At the r2SCAN on r2SCAN+rVV10 geometries level, a surface W atom (bonded to 10 W, and to C of the adsorbate; level with the adsorbate-free surface's top heavy atom) beside intact adsorbed HCOOH on bare W(110) (coverage 0.88 per nm²) shows a Bader atomic charge q(W) in the electronic ground state of 0.22 e and a Bader charge on W in the core-hole state, including the charge of the hole of -0.36 e.